Calculated properties

According to r2SCAN+U, triclinic Mn7Ti(PO4)12 (P1, No. 1) has a calculated energy gap for the semiconducting spin direction of 2.16 eV.
According to r2SCAN+U, rhombohedral Cu2NiIrO6 (R3, No. 146) has a calculated energy gap for the semiconducting spin direction of 0.45 eV.
According to r2SCAN+rVV10, monoclinic RbBeTiTe3 (P21/m, No. 11) has a calculated energy gap for the semiconducting spin direction of 0.82 eV.
According to r2SCAN meta-GGA, monoclinic Ac2HgIO8 (C2/m, No. 12) has a calculated energy gap for the semiconducting spin direction of 3.31 eV.
At the r2SCAN meta-GGA level, Na2U2ZrS6 (C2/m) shows a calculated energy gap for the semiconducting spin direction of 2.80 eV.
At the r2SCAN+U level, Cr2ZrSbO8 (Cmmm) shows a calculated energy gap for the semiconducting spin direction of 3.25 eV.
At the r2SCAN meta-GGA level, cubic AgMn2Se4 (Fd-3m, No. 227) shows a calculated energy gap for the semiconducting spin direction of 0.90 eV.
According to r2SCAN+rVV10, monoclinic Ba5VN5 (C2/m, No. 12) has a calculated energy gap for the semiconducting spin direction of 0.38 eV.
At the r2SCAN meta-GGA level, rhombohedral KLi6RhO6 (R-3m, No. 166) shows a calculated energy gap for the semiconducting spin direction of 2.89 eV.
According to r2SCAN meta-GGA, Cu3OsCl8 (C222) has a calculated energy gap for the semiconducting spin direction of 2.16 eV.
At the r2SCAN+U+rVV10 level, MnBr2Cl (Pnna) shows a calculated energy gap for the semiconducting spin direction of 3.48 eV.
At the r2SCAN meta-GGA level, rhombohedral CuCdF6 (R-3, No. 148) shows a calculated energy gap for the semiconducting spin direction of 1.37 eV.
At the r2SCAN+U level, orthorhombic Mn3O5F (Pmn21, No. 31) shows a calculated energy gap for the semiconducting spin direction of 2.58 eV.
According to r2SCAN meta-GGA, rhombohedral BiSc6O12 (R-3, No. 148) has a calculated energy gap for the semiconducting spin direction of 3.13 eV.
At the r2SCAN meta-GGA level, rhombohedral K2ScTe3O12 (R-3m, No. 166) shows a calculated energy gap for the semiconducting spin direction of 2.73 eV.
According to r2SCAN+U, monoclinic Pu3O5N (C2/c, No. 15) has a calculated energy gap for the semiconducting spin direction of 2.94 eV.
At the r2SCAN+U level, monoclinic Cr2(PO4)3 (P21/c, No. 14) shows a calculated energy gap for the semiconducting spin direction of 2.83 eV.
At the r2SCAN meta-GGA level, rhombohedral Fr2MgZn3F12 (R-3m, No. 166) shows a calculated energy gap for the semiconducting spin direction of 6.51 eV.
According to r2SCAN+U, trigonal BaNbV2O8 (P-3m1, No. 164) has a calculated energy gap for the semiconducting spin direction of 3.44 eV.
At the r2SCAN+U level, BiCu3Ni4O12 (Im-3) shows a calculated energy gap for the semiconducting spin direction of 1.19 eV.
At the r2SCAN meta-GGA level, monoclinic Sr2CuPtO6 (P21/c, No. 14) shows a calculated energy gap for the semiconducting spin direction of 2.30 eV.
At the r2SCAN meta-GGA level, orthorhombic LiCaCd2F8 (Pmmm, No. 47) shows a calculated energy gap for the semiconducting spin direction of 5.40 eV.
At the r2SCAN+U level, triclinic EuCuW2O8 (P-1, No. 2) shows a calculated energy gap for the semiconducting spin direction of 3.36 eV.
According to r2SCAN meta-GGA, rhombohedral Y6PaO12 (R-3, No. 148) has a calculated energy gap for the semiconducting spin direction of 3.88 eV.